Computed values

With PBE+D3(BJ), we obtain for a 2D slab of rhombohedral ordered GaTe0.5Se0.5 (space group R3m) (number of layers: 2) (remark: doubtful) a valence band maximum below the vacuum level of 4.79 eV.
With PW91, we obtain for the (100) surface plane of orthorhombic PdNiGeSi (space group Pmn21) (slab thickness = 7.0 Å) a work function of 4.57 eV.